At the transition-state theory on RPBE//r²SCAN+rVV10 level, the reaction Si2H6(g) + H* → Si2H5* + H2(g) (exchange with a surface group; the molecule's Si atom gives one of its own H atoms to the leaving group, and takes the surface's) at a surface Si atom that is rebonded to a step on H-terminated Si(001)-(2×1) with rebonded SB steps (4.73 nm² cell) (remark: not checked against measurements) shows a log10 of the reaction rate per free site in s⁻¹ from the gas at 1 Torr and 400 °C of -13.2, a log10 of the reaction rate per free site in s⁻¹ from the gas at 1 Torr and 600 °C of -9.3, a log10 of the reaction rate per free site in s⁻¹ from the gas at 1 Torr and 800 °C of -6.8 and a log10 of the reaction rate per free site in s⁻¹ from the gas at 1 Torr and 1000 °C of -5.0.